Simulation summary

Formula  Case  Method  Remark  Result
isolated neutral Cr–Lu diatomic system  lowest-energy state found, zero impact parameter, as a function of c.m. collision energy  scalar-relativistic MP2  not checked against measurements; less sure, as one determinant describes the pair poorly; far from CCSD(T), as second order isn't enough  distance of closest approach r_0 at E = 3 eV 1.631 angstrom; distance of closest approach r_0 at E = 10 eV 1.440 angstrom
an isolated pair of neutral C and Co atoms  lowest electronic state found, head-on collision, by centre-of-mass energy  scalar-relativistic r²SCAN  not checked against measurements; r2SCAN's free Co atom has a configuration that isn't the lowest in CCSD(T)  distance of closest approach r_0 at E = 1 eV 1.168 angstrom; distance of closest approach r_0 at E = 3 eV 1.122 angstrom; distance of closest approach r_0 at E = 10 eV 1.017 angstrom; distance of closest approach r_0 at E = 30 eV 0.869 angstrom; distance of closest approach r_0 at E = 100 eV 0.686 angstrom; distance of closest approach r_0 at E = 300 eV 0.521 angstrom
isolated neutral Li–Hf diatomic system  lowest-energy state found, zero impact parameter, as a function of c.m. collision energy  scalar-relativistic MP2  not checked against measurements; lacks spin-orbit coupling, which matters here  distance of closest approach r_0 at E = 1 eV 1.993 angstrom; distance of closest approach r_0 at E = 3 eV 1.614 angstrom; distance of closest approach r_0 at E = 10 eV 1.279 angstrom; distance of closest approach r_0 at E = 30 eV 1.009 angstrom; distance of closest approach r_0 at E = 100 eV 0.739 angstrom
an isolated pair of neutral Ag and Ir atoms  lowest electronic state found, head-on collision, by centre-of-mass energy  scalar-relativistic ωB97M-V  not checked against measurements  distance of closest approach r_0 at E = 300 eV 0.975 angstrom; distance of closest approach r_0 at E = 1000 eV 0.740 angstrom; distance of closest approach r_0 at E = 3000 eV 0.545 angstrom
an isolated pair of neutral Co and W atoms  lowest electronic state found, head-on collision, by centre-of-mass energy  scalar-relativistic r²SCAN  not checked against measurements; r2SCAN's free Co atom has a configuration that isn't the lowest in CCSD(T); lacks spin-orbit coupling, which matters here  distance of closest approach r_0 at E = 1 eV 1.648 angstrom; distance of closest approach r_0 at E = 3 eV 1.570 angstrom; distance of closest approach r_0 at E = 10 eV 1.430 angstrom; distance of closest approach r_0 at E = 30 eV 1.261 angstrom; distance of closest approach r_0 at E = 100 eV 1.047 angstrom
an isolated pair of neutral Co and Tl atoms  lowest electronic state found, head-on collision, by centre-of-mass energy  scalar-relativistic PBE0  not checked against measurements  distance of closest approach r_0 at E = 300 eV 0.891 angstrom; distance of closest approach r_0 at E = 1000 eV 0.661 angstrom; distance of closest approach r_0 at E = 3000 eV 0.4837 angstrom
an isolated pair of neutral H and Os atoms  lowest electronic state found, head-on collision, by centre-of-mass energy  scalar-relativistic ωB97M-V  not checked against measurements  distance of closest approach r_0 at E = 300 eV 0.3721 angstrom; distance of closest approach r_0 at E = 1000 eV 0.2238 angstrom; distance of closest approach r_0 at E = 3000 eV 0.1301 angstrom
isolated neutral V–Y diatomic system  lowest-energy state found, zero impact parameter, as a function of c.m. collision energy  scalar-relativistic PBE0  not checked against measurements  distance of closest approach r_0 at E = 1000 eV 0.574 angstrom; distance of closest approach r_0 at E = 3000 eV 0.3949 angstrom
isolated neutral H–Cu diatomic system  lowest-energy state found, zero impact parameter, as a function of c.m. collision energy  scalar-relativistic r²SCAN  not checked against measurements  distance of closest approach r_0 at E = 1000 eV 0.1584 angstrom; distance of closest approach r_0 at E = 3000 eV 0.0796 angstrom
isolated neutral Mo–Tl diatomic system  lowest-energy state found, zero impact parameter, as a function of c.m. collision energy  scalar-relativistic PBE0  not checked against measurements; lacks spin-orbit coupling, which matters here  distance of closest approach r_0 at E = 1 eV 2.249 angstrom; distance of closest approach r_0 at E = 3 eV 2.082 angstrom; distance of closest approach r_0 at E = 10 eV 1.826 angstrom; distance of closest approach r_0 at E = 30 eV 1.557 angstrom; distance of closest approach r_0 at E = 100 eV 1.248 angstrom
isolated neutral Cu–Kr diatomic system  lowest-energy state found, zero impact parameter, as a function of c.m. collision energy  scalar-relativistic LDA  not checked against measurements  distance of closest approach r_0 at E = 1 eV 1.918 angstrom; distance of closest approach r_0 at E = 3 eV 1.740 angstrom; distance of closest approach r_0 at E = 10 eV 1.510 angstrom; distance of closest approach r_0 at E = 30 eV 1.277 angstrom; distance of closest approach r_0 at E = 100 eV 1.015 angstrom; distance of closest approach r_0 at E = 300 eV 0.801 angstrom
an isolated pair of neutral Cl and Hf atoms  lowest electronic state found, head-on collision, by centre-of-mass energy  scalar-relativistic PBE0  not checked against measurements  distance of closest approach r_0 at E = 300 eV 0.819 angstrom; distance of closest approach r_0 at E = 1000 eV 0.583 angstrom; distance of closest approach r_0 at E = 3000 eV 0.4137 angstrom
isolated neutral B–P diatomic system  lowest-energy state found, zero impact parameter, as a function of c.m. collision energy  scalar-relativistic PBE0  not checked against measurements  distance of closest approach r_0 at E = 1000 eV 0.2758 angstrom; distance of closest approach r_0 at E = 3000 eV 0.1505 angstrom
isolated neutral B–Nb diatomic system  lowest-energy state found, zero impact parameter, as a function of c.m. collision energy  scalar-relativistic Hartree-Fock  not checked against measurements  distance of closest approach r_0 at E = 3000 eV 0.2335 angstrom
an isolated pair of neutral Ne and Tc atoms  lowest electronic state found, head-on collision, by centre-of-mass energy  scalar-relativistic CCSD(T)  not checked against measurements  distance of closest approach r_0 at E = 1000 eV 0.4765 angstrom; distance of closest approach r_0 at E = 3000 eV 0.3113 angstrom
isolated neutral He–Pb diatomic system  lowest-energy state found, zero impact parameter, as a function of c.m. collision energy  scalar-relativistic r²SCAN  not checked against measurements  distance of closest approach r_0 at E = 300 eV 0.4949 angstrom; distance of closest approach r_0 at E = 1000 eV 0.3131 angstrom; distance of closest approach r_0 at E = 3000 eV 0.1894 angstrom
isolated neutral Ar–Rb diatomic system  lowest-energy state found, zero impact parameter, as a function of c.m. collision energy  scalar-relativistic PBE0  not checked against measurements  distance of closest approach r_0 at E = 1 eV 2.505 angstrom; distance of closest approach r_0 at E = 3 eV 2.181 angstrom; distance of closest approach r_0 at E = 10 eV 1.817 angstrom; distance of closest approach r_0 at E = 30 eV 1.467 angstrom; distance of closest approach r_0 at E = 100 eV 1.090 angstrom; distance of closest approach r_0 at E = 300 eV 0.804 angstrom
Rb–Rb pair (neutral atoms, isolated)  lowest-energy state found, zero impact parameter, as a function of c.m. collision energy  scalar-relativistic PBE0  not checked against measurements  distance of closest approach r_0 at E = 1 eV 2.673 angstrom; distance of closest approach r_0 at E = 3 eV 2.310 angstrom; distance of closest approach r_0 at E = 10 eV 1.918 angstrom; distance of closest approach r_0 at E = 30 eV 1.568 angstrom; distance of closest approach r_0 at E = 100 eV 1.197 angstrom; distance of closest approach r_0 at E = 300 eV 0.892 angstrom
an isolated pair of neutral Na and Se atoms  lowest electronic state found, head-on collision, by centre-of-mass energy  scalar-relativistic MP2  not checked against measurements  distance of closest approach r_0 at E = 1000 eV 0.454 angstrom; distance of closest approach r_0 at E = 3000 eV 0.2992 angstrom
an isolated pair of neutral Te and Ba atoms  lowest electronic state found, head-on collision, by centre-of-mass energy  scalar-relativistic LDA  not checked against measurements  distance of closest approach r_0 at E = 1000 eV 0.746 angstrom; distance of closest approach r_0 at E = 3000 eV 0.536 angstrom
an isolated pair of neutral K and W atoms  lowest electronic state found, head-on collision, by centre-of-mass energy  scalar-relativistic r²SCAN  not checked against measurements; lacks spin-orbit coupling, which matters here  distance of closest approach r_0 at E = 1 eV 2.217 angstrom; distance of closest approach r_0 at E = 3 eV 1.973 angstrom; distance of closest approach r_0 at E = 10 eV 1.663 angstrom; distance of closest approach r_0 at E = 30 eV 1.380 angstrom; distance of closest approach r_0 at E = 100 eV 1.084 angstrom
isolated neutral Kr–Mo diatomic system  lowest-energy state found, zero impact parameter, as a function of c.m. collision energy  scalar-relativistic MP2  not checked against measurements  distance of closest approach r_0 at E = 3000 eV 0.4601 angstrom
an isolated pair of neutral Fe and Au atoms  lowest electronic state found, head-on collision, by centre-of-mass energy  scalar-relativistic r²SCAN  not checked against measurements  distance of closest approach r_0 at E = 1000 eV 0.651 angstrom; distance of closest approach r_0 at E = 3000 eV 0.474 angstrom
isolated neutral N–Ti diatomic system  lowest-energy state found, zero impact parameter, as a function of c.m. collision energy  scalar-relativistic LDA  not checked against measurements  distance of closest approach r_0 at E = 1 eV 1.146 angstrom; distance of closest approach r_0 at E = 3 eV 1.113 angstrom; distance of closest approach r_0 at E = 10 eV 1.029 angstrom; distance of closest approach r_0 at E = 30 eV 0.897 angstrom; distance of closest approach r_0 at E = 100 eV 0.717 angstrom; distance of closest approach r_0 at E = 300 eV 0.540 angstrom
isolated neutral Na–Bi diatomic system  lowest-energy state found, zero impact parameter, as a function of c.m. collision energy  scalar-relativistic CCSD(T)  not checked against measurements; lacks spin-orbit coupling, which matters here  distance of closest approach r_0 at E = 1 eV 2.183 angstrom; distance of closest approach r_0 at E = 3 eV 1.988 angstrom; distance of closest approach r_0 at E = 10 eV 1.649 angstrom; distance of closest approach r_0 at E = 30 eV 1.339 angstrom; distance of closest approach r_0 at E = 100 eV 1.046 angstrom
isolated neutral Ca–Br diatomic system  lowest-energy state found, zero impact parameter, as a function of c.m. collision energy  scalar-relativistic CCSD(T)  not checked against measurements  distance of closest approach r_0 at E = 1000 eV 0.541 angstrom
isolated neutral Xe–Pb diatomic system  lowest-energy state found, zero impact parameter, as a function of c.m. collision energy  scalar-relativistic ωB97M-V  not checked against measurements  distance of closest approach r_0 at E = 300 eV 1.063 angstrom; distance of closest approach r_0 at E = 1000 eV 0.794 angstrom; distance of closest approach r_0 at E = 3000 eV 0.581 angstrom
an isolated pair of neutral Ba and Bi atoms  lowest electronic state found, head-on collision, by centre-of-mass energy  scalar-relativistic LDA  not checked against measurements; lacks spin-orbit coupling, which matters here  distance of closest approach r_0 at E = 1 eV 2.298 angstrom; distance of closest approach r_0 at E = 3 eV 2.184 angstrom; distance of closest approach r_0 at E = 10 eV 1.962 angstrom; distance of closest approach r_0 at E = 30 eV 1.684 angstrom; distance of closest approach r_0 at E = 100 eV 1.353 angstrom
an isolated pair of neutral Sc and Ba atoms  lowest electronic state found, head-on collision, by centre-of-mass energy  scalar-relativistic PBE0  not checked against measurements  distance of closest approach r_0 at E = 1000 eV 0.612 angstrom; distance of closest approach r_0 at E = 3000 eV 0.4277 angstrom
isolated neutral C–Fe diatomic system  lowest-energy state found, zero impact parameter, as a function of c.m. collision energy  scalar-relativistic ωB97M-V  not checked against measurements  distance of closest approach r_0 at E = 1 eV 1.198 angstrom; distance of closest approach r_0 at E = 3 eV 1.145 angstrom; distance of closest approach r_0 at E = 10 eV 1.031 angstrom; distance of closest approach r_0 at E = 30 eV 0.878 angstrom; distance of closest approach r_0 at E = 100 eV 0.691 angstrom; distance of closest approach r_0 at E = 300 eV 0.520 angstrom
isolated neutral Sc–Ir diatomic system  lowest-energy state found, zero impact parameter, as a function of c.m. collision energy  scalar-relativistic ωB97M-V  not checked against measurements  distance of closest approach r_0 at E = 300 eV 0.846 angstrom; distance of closest approach r_0 at E = 1000 eV 0.628 angstrom; distance of closest approach r_0 at E = 3000 eV 0.4473 angstrom
isolated neutral Ti–Ba diatomic system  lowest-energy state found, zero impact parameter, as a function of c.m. collision energy  scalar-relativistic Hartree-Fock  not checked against measurements  distance of closest approach r_0 at E = 3 eV 2.297 angstrom; distance of closest approach r_0 at E = 10 eV 1.839 angstrom; distance of closest approach r_0 at E = 30 eV 1.498 angstrom; distance of closest approach r_0 at E = 100 eV 1.159 angstrom; distance of closest approach r_0 at E = 300 eV 0.882 angstrom; distance of closest approach r_0 at E = 1000 eV 0.616 angstrom